crystal  space group  case  functional  ΔEf [eV]
scandium indium aluminum nitride Sc3In2Al3N8  P2/m, monoclinic  neutral indium monovacancy (V_In) (site 2 of 2), relative to the pure elements, supercell of 32 atoms  DFT-PBEsol  4.5